First-principles data

With DFT-r2SCAN, we obtain for Ir12Mn3Rh (space group No. 123) a magnetization M of 0.00 μ_B/atom.
With r2SCAN+U, we obtain for NiO6PbTe (space group No. 163) a magnetization M of 0.00 μ_B/atom.